Computed values

With ωB97X-D3(BJ), we obtain for gaseous MoF(NH2)⁺ (quartet, cation of: amidofluoromolybdenum) a zero-point energy of 0.737 eV, a lowest vibrational frequency in the harmonic approximation of 162 cm^-1 and a maximum harmonic vibrational wavenumber of 3565 cm^-1. With ωB97X-D3(BJ), we obtain for gaseous SiCpMe2⁻ (singlet, anion of: (cyclopentadienyl)dimethylsilicon) a zero-point energy of 4.243 eV. With ωB97X-D3(BJ), we obtain for gaseous GeF(OH)3 (name: fluorotrihydroxygermane) a zero-point energy of 1.190 eV, a lowest vibrational frequency in the harmonic approximation of 78 cm^-1 and a maximum harmonic vibrational wavenumber of 3898 cm^-1. With ωB97X-D3(BJ), we obtain for gaseous Al(NEt2)⁺ (doublet, cation of: (diethylamido)aluminium) a zero-point energy of 3.770 eV. With ωB97X-D3(BJ), we obtain for gaseous WO(NMe2)⁺ (singlet, cation of: (dimethylamido)oxotungsten) (remark: a ground state's spin is unsure) a zero-point energy of 2.336 eV. With ωB97X-D3(BJ), we obtain for gaseous Ru(allyl)I (name: (allyl)iodoruthenium) a zero-point energy of 1.945 eV. Calculations on gaseous YMe3 (name: trimethylyttrium) with ωB97X-D3(BJ) yield a zero-point energy of 2.702 eV. With ωB97X-D3(BJ), we obtain for gaseous InMe2(GeH3) (name: (germyl)dimethylindium) a zero-point energy of 2.553 eV.